At the r²SCAN level, the (101) surface of Ca2ZnAsN in P4/mmm shows an E_surf of 0.8 J/m^2.

According to r2SCANh, ScGa24Al7N32 in P1 has a computed SOC-corrected band gap of 3.67 eV, a mass density of 5.47 g cm⁻³ and an E_compound − E_competing phases of 20 meV atom⁻¹.

According to r²SCAN, orthorhombic ErNiAl2 in Cmcm, No. 63 has a ΔHf of -0.7 eV atom⁻¹.

At the r²SCAN level, a (10-10)-oriented hexagonal Zr4AlN2 surface in P63/mmc, No. 194 shows an E_surf of 1.7 J/m^2.